Compound & Theory & Eckart transmission coefficient for the highest-energy transition state at 100 °C & Eckart transmission coefficient for the highest-energy transition state at 200 °C & Eckart transmission coefficient for the highest-energy transition state at 300 °C & Eckart transmission coefficient for the highest-energy transition state at 400 °C \\
\hline
gas-phase protolysis Al(CH3CH(CH3)O)(CH3)2 + HCl → Al(CH3CH(CH3)O)(CH3)Cl + CH4 & ωB97M-V//ωB97X-D3(BJ) & 1.3 & 1.2 & 1.1 & 1.1 \\